Calculated properties

According to r2SCAN meta-GGA, La₃Ni₆Zn₅ (space group Immm, #71) has an imaginary part of the dielectric constant due to interband transitions at 3 eV of 13 and an imaginary part of the dielectric constant due to interband transitions at 5 eV of 5.6.
At the r2SCAN meta-GGA level, Fe₃Zn₅ (space group Cmmm, #65) shows an imaginary part of the dielectric constant due to interband transitions at 3 eV of 12 and an imaginary part of the dielectric constant due to interband transitions at 5 eV of 10.